{"compound": "CFN", "space_group": "Imm2", "method": "AFQMC", "cohesive energy Ec [eV/atom]": 4.487}